Formula  Case  Functional  Remark  O 1s core-level binding energy shift relative to the O average in the defect-free film [eV]
amorphous-phase InGaZnO4  O atom (neighbours Ga at 1.85 Å (which has 5 O), Zn at 2.02 Å (4 O), In at 2.09 Å (4 O); 3.32 Å from the defect) at an O vacancy holding two H (charge 0; as two H on metals; the missing O was bonded to 2 In and 1 Ga; nearest metals In at 2.0 Å, Ga at 2.0 Å, In at 2.9 Å, Ga at 3.6 Å and Ga at 3.9 Å)  HSE06 ΔSCF on r²SCAN geometries  not checked against measurements; a learned potential made the glass; includes a lasting rearrangement of the glass  -0.44